DFT results

HSE06 run on ordered Mg0.25Zn0.75Se (No. 215), interstitial nickel (Ni_i), alloy with an ordered atomic arrangement (remark: a lower state may be missing; less sure for a partly filled d or f shell; the host's gap may be too narrow; this method missed its lab check) finished: charge-state transition level (1+/0) referenced to the VBM = 2.12 eV, charge-state transition level (1+/0) under the CBM = 0.52 eV
r2SCAN with HSE06 band edges run on rhombohedral YOF (No. 166), substitutional rhodium impurity at the yttrium site (RhY) (remark: less sure for a partly filled d or f shell; an unsure finite-size correction; the carriers may be the host's own; a charge may not be stable; the host's gap may be too narrow) finished: charge-state transition level (3−/4−) referenced to the VBM = 5.96 eV, charge-state transition level (3−/4−) under the CBM = 0.68 eV
r2SCAN with HSE06 band edges run on ordered Hf0.5Zr0.5O2 (No. 2), substitutional lithium impurity at the hafnium site (LiHf), alloy with an ordered atomic arrangement (remark: the host's gap may be too narrow; the carriers probably lie mostly on the host's atoms) finished: charge-state transition level (1−/3−) referenced to the VBM = 1.51 eV, charge-state transition level (1−/3−) under the CBM = 3.87 eV
r²SCAN run on A-type La2O3, substitutional antimony impurity at the lanthanum site (SbLa), total spin moment of 0 μB in the 0 charge state and 1 μB in the -1 charge state (remark: one charge is never the lowest (negative U); this method missed its lab check) finished: charge-state transition level (0/1−) referenced to the VBM = 3.89 eV, charge-state transition level (0/1−) under the CBM = 0.34 eV
r²SCAN run on interstitial Ag in amorphous Ga2O3, mean over the most stable site of each cell (remark: not checked against measurements; a learned potential made the glass) finished: charge-state transition level (2+/1+) referenced to the VBM = 0.34 eV
DD-RSH-CAM run on α-AlF3, interstitial manganese (Mn_i) (remark: a lower state may be missing; less sure for a partly filled d or f shell; the host's gap may be too wide; this method missed its lab check) finished: charge-state transition level (2+/1+) referenced to the VBM = 11.79 eV, charge-state transition level (2+/1+) under the CBM = 3.73 eV, charge-state transition level (1+/1−) referenced to the VBM = 12.31 eV, charge-state transition level (1+/1−) under the CBM = 3.22 eV, charge-state transition level (1−/3−) referenced to the VBM = 14.34 eV, charge-state transition level (1−/3−) under the CBM = 1.19 eV
r²SCAN run on diamond (C), palladium at a substitutional site (PdC), charge-state-specific ground-state geometry (remark: the spin is unsure) finished: charge-state transition level (0/1−) referenced to the VBM = 2.99 eV, dε(0/-1)/dP, referenced to the VBM = 4 meV/GPa, d(EC − ET)/dp, 0/-1 level = 1 meV/GPa
r²SCAN run on zinc-blende Si0.5Ge0.5, substitutional rhenium impurity at the silicon site (ReSi), alloy with ordered site occupancies, energetically preferred defect structure taken separately for each charge (remark: one charge would lose its carrier to a band; not checked against measurements) finished: charge-state transition level (1+/0) referenced to the VBM = -0.10 eV, dε(+1/0)/dP, referenced to the VBM = -9 meV/GPa, d(EC − ET)/dp, +1/0 level = -8 meV/GPa
r2SCAN with HSE06 band edges run on cubic BAs (F-43m), Li on B's site finished: charge-state transition level (0/1−) referenced to the VBM = 0.47 eV, charge-state transition level (0/1−) under the CBM = 1.36 eV, charge-state transition level (1−/2−) referenced to the VBM = 1.01 eV, charge-state transition level (1−/2−) under the CBM = 0.82 eV
r2SCAN with HSE06 band edges run on Si2CN4 (No. 41), substitutional silver impurity at the silicon site (AgSi) (remark: less sure for a partly filled d or f shell; an unsure finite-size correction; the host's gap may be too narrow) finished: charge-state transition level (2−/3−) referenced to the VBM = 3.79 eV, charge-state transition level (2−/3−) under the CBM = 1.98 eV
DD-r2SCAN run on InGaZnO4 (indium gallium zinc oxide) (No. 10), vacancy–tungsten defect pair (VGa–WIn), with an ordered cation distribution, In sublattice site surrounded by 6 O at 2.19 Å on average, net spin moment 1 μB when the charge is +1 and 0 μB when it is 0, in a metastable geometry when it is +1 (remark: the same atoms are lower as another defect) finished: charge-state transition level (1+/0) referenced to the VBM = 1.55 eV, charge-state transition level (1+/0) under the CBM = 2.53 eV
r²SCAN run on baddeleyite (ZrO2), niobium–fluorine defect pair (NbZr–FO), charge-state-specific ground-state geometry (remark: the pair may not be bound; its two charges lie on unlike sites or axes; not checked against measurements) finished: charge-state transition level (2+/1+) referenced to the VBM = 2.93 eV, dε(+2/+1)/dP, referenced to the VBM = 14 meV/GPa, d(EC − ET)/dp, +2/+1 level = -13 meV/GPa
HSE06 run on wurtzite GaN, vacancy–oxygen defect pair (VGa–ON), total spin moment of 1 μB in the -1 charge state and 0 μB in the -2 charge state finished: charge-state transition level (1−/2−) referenced to the VBM = 1.84 eV, charge-state transition level (1−/2−) under the CBM = 1.38 eV
HSE06 run on monoclinic HfO2 (P21/c), W on Hf's site next to a vacancy of Hf, net spin 1 μB at charge +1 and 0 μB at charge 0, in a metastable form at charge 0 (remark: one charge is never the lowest (negative U)) finished: charge-state transition level (1+/0) referenced to the VBM = 1.83 eV, charge-state transition level (1+/0) under the CBM = 3.89 eV
rev-vdW-DF2 run on an adatom of O on free-standing monolayer SnO (remark: at one charge the adatom has sunk in, nearly as a split interstitial; one charge is never the lowest in HSE06 (negative U); such values missed their lab check) finished: charge-state transition level (1−/2−) referenced to the VBM = 1.93 eV, charge-state transition level (1−/2−) under the CBM = 1.12 eV, charge-state transition energy E(-1/-2) on the absolute vacuum scale = -3.66 eV
HISS run on low quartz (SiO2), fluorine–carbon defect pair (F_i–C_Si), total spin moment of 0 μB in the +1 charge state and 1 μB in the 0 charge state (remark: the same atoms are lower as another defect; it has rearranged away from the named sites; this method missed its lab check) finished: charge-state transition level (1+/0) referenced to the VBM = 3.64 eV, charge-state transition level (1+/0) under the CBM = 5.33 eV
HSE06 run on ordered Mg0.5Zn0.5O (No. 26), interstitial fluorine (F_i), alloy with an ordered atomic arrangement (remark: a lower state may be missing; the guest may have taken a host atom's site; the host's gap may be too narrow; this method missed its lab check) finished: charge-state transition level (1+/1−) referenced to the VBM = 1.65 eV, charge-state transition level (1+/1−) under the CBM = 2.21 eV
HSE06 run on CO group replacing one Se atom in a suspended 1T-PtSe2 monolayer (remark: an unsure charge correction; such values missed their lab check) finished: charge-state transition level (2+/1+) referenced to the VBM = -0.36 eV, charge-state transition level (2+/1+) under the CBM = 2.34 eV, charge-state transition energy E(+2/+1) on the absolute vacuum scale = -6.49 eV
DD-r2SCAN run on 4H-SiC, titanium–phosphorus defect pair (TiSi–PC), on the quasi-cubic site of C and the quasi-cubic site of Si, net spin 0 μB at charge +1 and 1 μB at charge 0 finished: charge-state transition level (1+/0) referenced to the VBM = 2.47 eV, charge-state transition level (1+/0) under the CBM = 1.03 eV
HSE06 run on GaAl3P4 (P-43m), Cr on Ga's site, an ordered alloy (remark: less sure for a partly filled d or f shell; this method missed its lab check) finished: charge-state transition level (1+/0) referenced to the VBM = 0.41 eV, charge-state transition level (1+/0) under the CBM = 1.90 eV, charge-state transition level (0/1−) referenced to the VBM = 1.25 eV, charge-state transition level (0/1−) under the CBM = 1.06 eV
HSE06 run on complex of Re_Mo and a nearby H adatom in unsupported monolayer 2H-MoSe2 (remark: the same atoms are lower as another defect; a charge is only barely stable; such values missed their lab check) finished: charge-state transition level (2+/1+) referenced to the VBM = 0.13 eV, charge-state transition level (2+/1+) under the CBM = 1.84 eV, charge-state transition energy E(+2/+1) on the absolute vacuum scale = -5.59 eV
HSE06 run on corundum (Al2O3), hydrogen–magnesium defect pair (H_i–Mg_Al), spin state with total moment 1 μB for defect charge -1 and 0 μB for defect charge -2, metastable form of the defect at charge -1 (remark: one charge is never the lowest (negative U); the pair isn't bound at some charges) finished: charge-state transition level (1−/2−) referenced to the VBM = 5.26 eV, charge-state transition level (1−/2−) under the CBM = 2.85 eV
DD-RSH-CAM + a hydrogenic model with r2SCAN's band mass run on galena (PbS) (No. 225), substitutional gallium impurity at the lead site (GaPb) (remark: spin-orbit coupling matters here, and is left out; this method missed its lab check) finished: charge-state transition level (1+/0) referenced to the VBM = 0.59 eV, charge-state transition level (1+/0) under the CBM = 0.00 eV
r²SCAN run on zircon-type HfSiO4, substitutional nitrogen impurity at the oxygen site (NO), spin state with total moment 2 μB for defect charge +3 and 1 μB for defect charge +2, metastable form of the defect at charge +2 (remark: one charge is never the lowest (negative U); the same atoms are lower as another defect; the spin is unsure; this method missed its lab check) finished: charge-state transition level (3+/2+) referenced to the VBM = 0.80 eV, charge-state transition level (3+/2+) under the CBM = 5.20 eV
r²SCAN run on Si-I, selenium–boron defect pair (SeSi–BSi), charge-state-specific ground-state geometry finished: charge-state transition level (1+/0) referenced to the VBM = 0.52 eV, dε(+1/0)/dP, referenced to the VBM = -5 meV/GPa, d(EC − ET)/dp, +1/0 level = -13 meV/GPa
r²SCAN run on β-Ga2O3 (No. 12), silicon–iron defect pair (SiGa–FeGa), charge-state-specific ground-state geometry (remark: its two charges lie on unlike sites or axes; not checked against measurements) finished: charge-state transition level (1+/0) referenced to the VBM = 2.77 eV, dε(+1/0)/dP, referenced to the VBM = 18 meV/GPa, d(EC − ET)/dp, +1/0 level = 27 meV/GPa
DD-RSH-CAM run on Al7BN8 (No. 8), substitutional silicon impurity at the nitrogen site (SiN), ordered alloy structure, 2a position with a local environment of 1 B and 3 Al, site–neighbour distances averaging 1.83 Å (remark: an unsure finite-size correction; a charge may not be stable; this method missed its lab check) finished: charge-state transition level (5+/4+) referenced to the VBM = 2.58 eV, charge-state transition level (5+/4+) under the CBM = 3.31 eV
r²SCAN run on wurtzite AlN (No. 186), substitutional chromium impurity at the aluminum site (CrAl), total spin moment of 1 μB in the +2 charge state and 2 μB in the +1 charge state (remark: this method missed its lab check) finished: charge-state transition level (2+/1+) referenced to the VBM = 0.01 eV, charge-state transition level (2+/1+) under the CBM = 4.90 eV
r²SCAN run on rhombohedral perovskite LaAlO3, substitutional nickel impurity at the aluminum site (NiAl), charge-state-specific ground-state geometry (remark: not checked against measurements) finished: charge-state transition level (1+/0) referenced to the VBM = 1.08 eV
r²SCAN run on an extra Ir atom in organosilicate glass (SiCOH) with one methyl group to each Si, mean over cells' lowest sites (remark: not checked against measurements; the glass is a bond-switching model; inside a band) finished: charge-state transition level (2+/1+) referenced to the VBM = -0.57 eV
DD-RSH-CAM run on InAl3P4 (P-43m), Nb on In's site, an ordered alloy (remark: less sure for a partly filled d or f shell) finished: charge-state transition level (2+/1+) referenced to the VBM = 0.37 eV, charge-state transition level (2+/1+) under the CBM = 2.18 eV, charge-state transition level (1+/0) referenced to the VBM = 0.96 eV, charge-state transition level (1+/0) under the CBM = 1.59 eV
HSE06 run on β-Si3N4, oxygen–phosphorus defect pair (O_i–P_Si), spin state with total moment 1 μB for defect charge -2 and 0 μB for defect charge -3, metastable form of the defect at charge -2 (remark: it has rearranged away from the named sites; one charge is never the lowest (negative U)) finished: charge-state transition level (2−/3−) referenced to the VBM = 3.15 eV, charge-state transition level (2−/3−) under the CBM = 2.61 eV